Simulation summary

## In2AsSb in I-42d, (110) surface, 6.7 Å film
MS-B86bl results
E_vac − E_CBM: 4.29 eV

## SrIrCoB2 in I-4m2, tetragonal
BEEF-vdW results
mean density of states in a window of roughly ±0.2 eV centred on E_F: 0.215 states/eV per atom

## MgP4 in P-1, triclinic, arsenic dopant on a phosphorus site (4-fold site), 1 out of 24
LDA results
calculated max. energy gap near E_F: 0.392 eV
calculated E_LUMO − E_HOMO: 0.392 eV

## IrNi3CuAl5 in P4mm
r2SCAN+rVV10 results
E_form: -0.65 eV per atom

## CdZn3Te4 in R3m, (11-20) surface, 6.5 Å film
HISS results
valence band maximum below the vacuum level: 6.00 eV

## Mg2MnGaN4(110) slab in Pmn2_1, orthorhombic, slab thickness = 8.5 Å
HISS results
remark: doubtful: it includes the strain energy of another functional's geometry
surface energy per unit area: 1.37 J/m2

## TaCuAl6 in P4/mmm, tetragonal, neutral aluminum-on-tantalum antisite defect, 32-atom host supercell
r²SCAN results
average outward displacement of the defect's nearest neighbors: -0.027 Å
largest host-atom relaxation distance: 0.092 Å

## CuSeO4 in Pnma, orthorhombic
GGA-PBEsol results
unit-cell edge length a: 8.837 Å
b-axis length: 6.671 Å
c-axis lattice parameter: 5.000 Å